{"formula": "InGaZnO₄ with an amorphous structure", "case": "O atom (bonded to 2 In and 1 Zn; 3.71 Å from the defect) at an O vacancy (charge 0; the missing O was bonded to 2 In and 1 Zn; nearest metals In at 1.7 Å, In at 2.0 Å, Zn at 2.6 Å, Ga at 3.4 Å and Ga at 3.7 Å)", "xc": "DFT-r2SCAN", "remark": "not checked against measurements; a learned potential made the glass; with the core hole its sign may differ", "initial-state O 1s binding-energy shift (relative to its element's mean in the defect-free film) [eV]": -0.35, "initial-state O 1s binding-energy shift (relative to the same atom without the defect) [eV]": -0.09}
{"formula": "gas-phase dissociative electron attachment e⁻ + EtCHO → CH3CHCHO + H⁻", "case": "parent molecule: propanal", "xc": "CCSD(T)//ωB97X-D3(BJ)", "remark": "not checked against measurements", "thermochemical threshold energy at 0 K [eV]": 3.12}